Calculated properties

formula & case & theory & remark & mixing energy relative to isostructural GaTe and GaSe sheets [meV/atom] \\
\hline
Ga3 Se1 Te2 & two-dimensional (2D) nanosheet & HSE06+D3(BJ) & doubtful: it includes the strain energy of another functional's geometry & 10.49 \\